Simulation summary

We ran HSE06 ΔSCF on r2SCAN+rVV10 geometries on a surface Ge atom (bonded to Si and 2 Ge, and to C of the adsorbate; 0.5 Å below the adsorbate-free surface's top heavy atom) beside intact adsorbed C2H4 on clean Si0.5Ge0.5(100)-p(2×2) with buckled dimers (θ = 0.82 nm⁻²) (remark: one random arrangement of the alloy; a 3p hole stands in for the 3d one) and found that its Ge 3d5/2 core-level binding energy (CLBE, from the surface's pre-adsorption vacuum level, aligned to one measured peak) is 33.93 eV and its germanium 3d5/2 core-electron binding energy shift (ΔCEBE) from the same level in the substrate is -0.01 eV. When a Ga atom (bonded to 5 O; 3.36 Å from the defect) at an O vacancy (charge 0; the missing O was bonded to 1 In and 2 Ga; nearest metals Ga at 1.6 Å, In at 1.7 Å, Ga at 1.9 Å, Ga at 3.0 Å and Ga at 3.4 Å) in amorphous In-Ga oxide (In:Ga = 1:2) is calculated with HSE06 on r2SCAN geometries (remark: such values missed their lab check; a learned potential made the glass), the quadrupole interaction constant C_Q of the ⁷¹Ga nucleus is 12.1 MHz.